Simulation summary

formula, symmetry, theory, net magnetic moment μ [μB per atom]
CeRhPb, P-62m, r²SCAN, 0.2
monoclinic HfTiV2O8, Pm, HSE06, 0.2